Simulation summary

Crystal; Symmetry; Case; Method; Result
Zr2IBr5; Amm2; neutral vacant I site (Va_I), simulation box of 32 atoms; LDA; calculated highest occupied to lowest unoccupied eigenvalue gap 0.000 eV
Cs2SiH6; Fm-3m; neutral H interstitial (H_i), 36-atom cell, chemical potentials of the pure elements; PBEsol; formation enthalpy 1.16 eV